DFT results

amorphous InGaZnO4 (cooled at 3 K/ps), In atom (neighbours O at 2.05, 2.11, 2.13, 2.17, 2.42 and 2.43 Å; nearest metal Ga at 3.10 Å; 5.82 Å from the defect) at an O vacancy holding one H (charge 0; as H on metal; the missing O was bonded to 2 In, 1 Ga and 1 Zn; nearest metals Zn at 1.9 Å, Ga at 1.9 Å, In at 2.0 Å, In at 2.4 Å and Zn at 3.2 Å) / HSE06 on r²SCAN geometries (remark: not checked against measurements; a learned potential made the glass; it may ionize in a larger cell; this method's Ga and In couplings were 30 to 70% too small in two measured radicals; the isotropic part lacks core polarization; this form is never the stable one in HSE06) / isotropic ¹¹⁵In hyperfine coupling: 57.7 MHz / principal ¹¹⁵In hyperfine value (smallest in size): 54.3 MHz / principal ¹¹⁵In hyperfine value (middle in size): 54.8 MHz / principal ¹¹⁵In hyperfine value (largest in size): 63.9 MHz